| formula | space group | case | functional | lowest optical phonon at the zone centre (negative if imaginary) [cm⁻¹] |
|---|---|---|---|---|
| cubic ZnTe | F-43m, #216 | +1.6% biaxial strain in the (001) plane, other dimensions held | Stillinger-Weber (force field) | 270.9 |